Calculated properties

Calculations on substitutional Pb on the Sn site in La2SnGe2 (P4/mbm, #127) (on 1 of 6 sublattice sites) with r²SCAN+D3(BJ) yield a mean density of states in a window of roughly ±0.4 eV centred on E_F of 0.426 states/eV per atom.
Calculations on neutral antisite S on the Ge sublattice in GeSH2 (Cm, #8) (relative to the pure elements, supercell of 36 atoms) with r²SCAN+rVV10 yield a formation energy E_f of 2.19 eV.
With DFT (r2SCAN), we obtain for substitutional Cu on the Co site (3-fold site) in Mn2Co21B6 (Fm-3m, #225) (on 1 of 21 sublattice sites) a substitutional energy of 0.31 eV.
With DFT (LDA), we obtain for a (010)-oriented surface of Zn3SSe2 (Cc, #9) (17.6 Å thick) (remark: doubtful: it includes the strain energy of another functional's geometry) a γ_surf of 0.64 J/m².
With DFT (LDA), we obtain for Ge2TeSe6 (C2/m, #12) (remark: doubtful: it includes the strain energy of another functional's geometry) a ΔE_f of -0.09 eV per atom.
With DFT (r2SCAN), we obtain for substitutional In on the Ru site in Ru2Al3 (I4/mmm, #139) (on 1 of 10 sublattice sites) a mean density of states in a window of roughly ±0.4 eV centred on E_F of 0.273 states/eV per atom.
Calculations on LuVO3 perovskite with HSEsol yield a magnetic moment per atom of 0.40 μB per atom.
Calculations on a (010)-oriented surface of ordered Hg0.5Zn0.5S0.75Se0.25 (Cm, #8) (6.0 Å thick) with DFT (r2SCAN) yield a calculated direct band gap of 2.048 eV.
Calculations on Ti4MoRh3 (P4/mmm, #123) with DFT-PBEsol yield a mean density of states in a window of roughly ±0.4 eV centred on E_F of 0.916 states/eV per atom.
Calculations on a (110)-oriented surface of FeCo4Ge (C2/m, #12) (12.6 Å thick) with HISS yield a magnetic moment per atom of 1.78 μB per atom.
With DFT (r2SCAN), we obtain for Hf substituting for Nb (site 3 of 3) in 4H-NbSe2 (P-6m2) (1 in 12) a mean density of states in a window of roughly ±0.4 eV centred on E_F of 0.693 states/eV per atom.
With DFT-PBEsol, we obtain for substitutional In on the Sn site (site 1 of 5) in ordered Sn0.3125Ge0.6875 (Cm, #8) (on 1 of 15 sublattice sites) a mean density of states in a window of roughly ±0.4 eV centred on E_F of 0.108 states/eV per atom.
Calculations on Au16Al7Ge (P4/mmm, #123) (large pair separation) with hybrid DFT (HSE06) (remark: doubtful: it includes the strain energy of another functional's geometry) yield an E(pair) − E(isolated defects) of 0.005 eV.
With DFT (r2SCAN), we obtain for a (101)-oriented surface of Nb5Ga3 (I4/mcm, #140) (4.5 Å thick) a calculated band-gap energy of 0.00 eV. When bulk Nb5Ga3 (tetragonal, I4/mcm) is measured, the band gap is 0 eV (a metal, no gap).
With hybrid DFT (HSE06), we obtain for In substituting for Al in Pd2Au2Al (I4/mmm) (1 in 5) a substitutional energy of 1.33 eV.
Calculations on a freestanding sheet of NbWS3Se with r²SCAN-L yield a mean density of states in a window of roughly ±0.4 eV centred on E_F of 0.433 states/eV per atom.
With DFT (r2SCAN), we obtain for a neutral Y-site vacancy in YRh3Cu2 (P6/mmm, #191) (periodic cell with 36 atoms) a mean density of states in a window of roughly ±0.4 eV centred on E_F of 0.974 states/eV per atom.
Calculations on a (110)-oriented surface of MgMnRhPt (F-43m, #216) (8.6 Å thick) with DFT-PBEsol yield a magnetic moment per atom of 1.07 μB per atom.
Calculations on a (11-20)-oriented surface of ordered Mg0.5Zn0.5S0.5Se0.5 (R3m, #160) (4.0 Å thick) with DFT-PBEsol yield an IP of 6.23 eV.
Calculations on the neutral O self-interstitial in Sr3GeO5 (P-43m, #215) (relative to the pure elements, supercell of 36 atoms) with DFT (r2SCAN) yield a formation energy E_f of -0.21 eV.
With DFT (r2SCAN), we obtain for a (001)-oriented surface of BaTiO3 (C2/m, #12) (12.1 Å thick) a γ_surf of 0.73 J/m².
Calculations on the neutral Cu self-interstitial in CuSbF6 (Fm-3m, #225) (relative to the pure elements, supercell of 32 atoms) with DFT (LDA) (remark: doubtful: it includes the strain energy of another functional's geometry) yield a formation energy E_f of 1.74 eV.
Calculations on Li2IrSi3 (P6_3/mmc, #194) with vdW-DF2 (remark: doubtful: it includes the strain energy of another functional's geometry) yield a ΔE_f of -0.29 eV per atom.
With DFT (r2SCAN), we obtain for Na5HCl4 (C2/m, #12) an average distance d_avg from Cl to the 6 nearest atoms of 2.773 angstrom.
With PET-OMAD-S (machine-learned potential), we obtain for MgZn2Cd3S2Se4 (Cm, #8) a bulk modulus B of 56 GPa.
Calculations on Co5PdCu2O2 (I4/mmm) with PBEsol+SOC (remark: doubtful: the cell and its end members may not have kept one structure) yield an energy of mixing ΔE_mix (reference states: Pd3CuO and Co3CuO, both in space group Pm-3m) of 0.334 meV atom⁻¹.
With DFT (LDA), we obtain for Zr3SiGe2 (C2/c) a mean density of states in a window of roughly ±0.4 eV centred on E_F of 0.373 states/eV per atom.
Calculations on Pd substituting for In in chalcopyrite CuInS2 (I-42d) (1 in 8) with N12 yield a calculated energy of the lowest unoccupied state relative to the highest occupied state of 0.000 eV.
With hybrid DFT (HSE06), we obtain for a (001)-oriented surface of orthorhombic CsO4I (Pnma, #62) (7.2 Å thick) an electron affinity of 3.66 eV.
With DFT (r2SCAN), we obtain for Zr3Ir2PdAl3 (P-62m, #189) a cell length a of 7.197 angstrom, a unit-cell parameter c of 3.494 angstrom, a volumetric mass density of 8.958 g/cm^3, a mean nearest-neighbour distance of 2.669 angstrom and an average distance d_avg from Ir to the 9 nearest atoms of 2.763 angstrom.
With DFT-PBEsol, we obtain for MnB3 (C2/m, #12) a magnetic moment per atom of 0.22 μB per atom.
Calculations on substitutional Cu on the Zn site in SrLa3Zn2 (P4/mmm, #123) (on 1 of 8 sublattice sites) with BEEF-vdW yield a mean density of states in a window of roughly ±0.4 eV centred on E_F of 1.306 states/eV per atom and a largest single-site spin moment (m_max) of 0.003 Bohr magnetons.